formula & case & method & isotropic ¹⁷O hyperfine coupling a [MHz] & axial ¹⁷O hyperfine coupling b (A∥ = a + 2b) [MHz] & quadrupole coupling eQVzz/h of ¹⁷O [MHz] & field-gradient asymmetry η & net spin on the atom (in its Voronoi cell) [electrons] & net p spin on the atom (in its PAW sphere) [electrons] \\
\hline
monoclinic hafnium dioxide & Zr$_{\mathrm{Hf}}$–Nb$_{\mathrm{Hf}}$, charge -1, spin 1, about C1 symmetry, nucleus: O with 3 Hf at 2.12 to 2.20 Å and 1 Nb at 2.25 Å, 2.25 Å from the atom with the most spin & HSE06 & 1.67 & 1.03 & -1.03 & 0.44 & 0.047 & 0.006 \\